DFT results

Task: estimate the r2SCAN meta-GGA result for an In atom (bonded to 6 O; to 5 O without the defect; 3.67 Å from the defect) at an O vacancy holding two H (charge 0; as two H on metals; the missing O was bonded to 1 In, 1 Ga and 2 Zn; nearest metals Ga at 1.6 Å, Zn at 1.9 Å, In at 2.5 Å, Zn at 2.7 Å and Zn at 3.4 Å) in In-Ga-Zn oxide (amorphous, 4:2:3 metal atomic ratio) (remark: such values missed their lab check, which had only other elements; a learned potential made the glass).
Answer: quadrupole coupling C_Q of ¹¹⁵In 354 MHz and field-gradient asymmetry η 0.49